stannite Cu₂CdSnTe₄, under uniaxial strain of +1.5% in the [100] direction by DFT (r2SCAN) → lowest Γ-point phonon frequency excluding acoustic modes (imaginary reported as negative) 43.91 cm-1
trigonal Na₂BaO₂ [P-3m1, No. 164] by hybrid DFT (HSE06) → theoretical bandgap energy 4.22 eV
monoclinic CsVTe₂ [C2/c, No. 15] by DFT (LDA) → theoretical bandgap energy 0.00 eV
ZnCdS2 [P-4m2] by DFT (PBEsol) → ω_max(Γ) of the simulation cell 305.3 cm-1, ΔE_mix vs. F-43m ZnS and F-43m CdS 15.85 meV atom⁻¹
tetragonal BaVNiP₂ [I-4m2, No. 119], (110) plane strained biaxially by +1.6% by SevenNet-0 (machine-learned potential) (remark: without LO-TO splitting) → top zone-centre optical mode 315 cm-1
rhombohedral ZnPbF₆ [R-3, No. 148], under uniaxial strain of +3% in the [1-100] direction by AM05 → elastic strain energy 0.948 meV atom⁻¹, tension-positive uniaxial stress 0.844 GPa
ZnTl2SnAs4 [I-42m] by DFT (PBEsol) → volume per atom 27.5 Å3/atom
orthorhombic Ag₂CdSnS₂Se₂ [Fmm2, No. 42] by PET-OMAD-S (machine-learned potential) → Voigt–Reuss–Hill shear modulus 14.67 GPa, polycrystalline Young's modulus (Hill) 40.40 GPa, Poisson's ratio (Voigt–Reuss–Hill average) 0.377, isotropic aggregate VP 3.685 km s⁻¹, vt (polycrystal) 1.638 km s⁻¹, elastic Debye temperature θD 187.2 K